| crystal | space group | system | method | DOS within ~0.2 eV of EF [states/eV per atom] |
|---|---|---|---|---|
| TiTaRe3 | Fmm2 | at 5 GPa | DFT-PBEsol | 0.615 |
| BaPtSi3 | I4mm | - | revTPSS | 0.334 |